Simulation summary

* Mn₄TcGe₃ [P3̄1m]: r2SCAN meta-GGA shear modulus G 62 GPa, Young's modulus E 160 GPa
* MgZn7O8 [Cm]: HSEsol average volume per atom 12 Å^3/atom
* InGaSnTe [Cc]: r2SCAN+rVV10 computed band gap 0.2 eV
* Sc₂LiTe₃ [Immm]: r2SCAN meta-GGA net magnetization 0.0 μ_B/atom
* CdBaO₂ [Pnma]: r2SCAN meta-GGA density 6.91 g cm⁻³, formation energy ΔEcp relative to the most competing phases -22 meV atom⁻¹, cohesive energy per atom 4.25 eV/atom
* (510)-oriented Zr₃P surface [P4₂/n]: GGA-PBEsol surface energy σ 2.0 J/m^2
* CuInTeS [Cc]: HSE06+D3 computed band gap 1.3 eV
* Mo₃Ti₅ [Pmm2]: r2SCAN meta-GGA density 6.69 g cm⁻³, formation energy ΔEcp relative to the most competing phases 60 meV atom⁻¹, cohesive energy per atom 5.07 eV/atom, DOS at the Fermi level 1.42 per eV per atom
* Cu₂Mg [P6₃/mmc]: r2SCAN meta-GGA density 5.97 g cm⁻³, cohesive energy per atom 3.29 eV/atom, DOS at the Fermi level 0.342 per eV per atom; vs expt.: Cu2Mg (Fd-3m): density 5.7924 g/cm³ (single crystal, 200 K)
* AlCoMn [I4mm]: r2SCAN meta-GGA average volume per atom 13 Å^3/atom
* (021)-oriented AgLaSi₂ surface [Cmcm]: GGA-PBEsol surface energy σ 1.2 J/m^2
* NiLaSi₃ [I4mm]: r2SCAN meta-GGA shear modulus G 73 GPa, Young's modulus E 181 GPa
* Zr5O2N4 [C2/m]: r2SCAN meta-GGA shear modulus G 126 GPa, Young's modulus E 314 GPa
* (101)-oriented NiCs₂O₂ surface [I4/mmm]: r2SCAN+U surface energy σ 0.3 J/m^2
* YAg₄Ga₃S₈O₃₂ [C2/m]: r2SCANh computed band gap 4.4 eV
* kesterite ZnAg₂GeS₄ [I4̄]: an optimally tuned hybrid (PBE-based, with a spin-orbit correction) computed energy difference ΔEg between the smallest direct and fundamental band gaps using the optimally tuned (OT) hybrid 0.00 eV